DFT results

Task: estimate the r²SCAN result for La$_2$MnRu$_2$ in No. 71.
Answer: PDOS(E$_F$) of lanthanum 5d orbitals per eV per atom of La 0.41, PDOS(E$_F$) of lanthanum 4f orbitals per eV per atom of La 0.050, PDOS(E$_F$) of manganese 3d orbitals per eV per atom of Mn 0.30 and PDOS(E$_F$) of ruthenium 4d orbitals per eV per atom of Ru 0.57

Q: What does r²SCAN give for Fe$_3$Ta$_2$Se$_8$ in No. 55?
A: The PDOS(E$_F$) of iron 3d orbitals per eV per atom of Fe is 0.43, the PDOS(E$_F$) of tantalum 5d orbitals per eV per atom of Ta is 0.091 and the PDOS(E$_F$) of selenium 4p orbitals per eV per atom of Se is 0.097.

Q: What does r²SCAN give for Sc$_2$Mg$_2$Ti in No. 139?
A: The PDOS(E$_F$) of scandium 3d orbitals per eV per atom of Sc is 0.66 and the PDOS(E$_F$) of titanium 3d orbitals per eV per atom of Ti is 0.35.

Q: What does r²SCAN give for LaSc$_2$Pd$_2$ in No. 139?
A: The PDOS(E$_F$) of lanthanum 5d orbitals per eV per atom of La is 2.25, the PDOS(E$_F$) of lanthanum 4f orbitals per eV per atom of La is 0.14, the PDOS(E$_F$) of scandium 3d orbitals per eV per atom of Sc is 1.36 and the PDOS(E$_F$) of palladium 4d orbitals per eV per atom of Pd is 0.20.

Task: estimate the r²SCAN result for Ni$_2$Pt in No. 12.
Answer: PDOS(E$_F$) of nickel 3d orbitals per eV per atom of Ni 1.34 and PDOS(E$_F$) of platinum 5d orbitals per eV per atom of Pt 0.52

Q: What does r²SCAN give for HfTi2Ga4 in I4/mmm?
A: The PDOS(E$_F$) of hafnium 5d orbitals per eV per atom of Hf is 0.78, the PDOS(E$_F$) of titanium 3d orbitals per eV per atom of Ti is 1.34, the PDOS(E$_F$) of gallium 4s orbitals per eV per atom of Ga is 0.012 and the PDOS(E$_F$) of gallium 4p orbitals per eV per atom of Ga is 0.16.

Q: What does r²SCAN give for Zr$_4$Rh$_3$Pd in No. 6?
A: The PDOS(E$_F$) of zirconium 4d orbitals per eV per atom of Zr is 1.07, the PDOS(E$_F$) of rhodium 4d orbitals per eV per atom of Rh is 0.30 and the PDOS(E$_F$) of palladium 4d orbitals per eV per atom of Pd is 0.18.

Task: estimate the r2SCAN+rVV10 result for Ni$_2$RhTe$_6$ in No. 162.
Answer: PDOS(E$_F$) of nickel 3d orbitals per eV per atom of Ni 0.41, PDOS(E$_F$) of rhodium 4d orbitals per eV per atom of Rh 0.22, PDOS(E$_F$) of tellurium 5s orbitals per eV per atom of Te 0.021 and PDOS(E$_F$) of tellurium 5p orbitals per eV per atom of Te 0.38

Q: What does r²SCAN give for LaCo2Zn5 in Immm?
A: The PDOS(E$_F$) of lanthanum 5d orbitals per eV per atom of La is 0.60, the PDOS(E$_F$) of lanthanum 4f orbitals per eV per atom of La is 0.10, the PDOS(E$_F$) of cobalt 3d orbitals per eV per atom of Co is 0.69 and the PDOS(E$_F$) of zinc 3d orbitals per eV per atom of Zn is 0.009.

Q: What does r2SCAN+rVV10 give for ordered Ta$_{0.75}$Nb$_{0.25}$S$_2$ in No. 166?
A: The PDOS(E$_F$) of tantalum 5d orbitals per eV per atom of Ta is 0.97, the PDOS(E$_F$) of niobium 4d orbitals per eV per atom of Nb is 1.30 and the PDOS(E$_F$) of sulfur 3p orbitals per eV per atom of S is 0.19.

Task: estimate the r²SCAN result for Y2FeIn in P4/mmm.
Answer: PDOS(E$_F$) of yttrium 4d orbitals per eV per atom of Y 0.53, PDOS(E$_F$) of iron 3d orbitals per eV per atom of Fe 1.10, PDOS(E$_F$) of indium 5s orbitals per eV per atom of In 0.017 and PDOS(E$_F$) of indium 5p orbitals per eV per atom of In 0.34

Q: What does r2SCAN+rVV10 give for Ca3Bi4 in Cmcm?
A: The PDOS(E$_F$) of calcium 3d orbitals per eV per atom of Ca is 0.21, the PDOS(E$_F$) of bismuth 6s orbitals per eV per atom of Bi is 0.021 and the PDOS(E$_F$) of bismuth 6p orbitals per eV per atom of Bi is 0.45.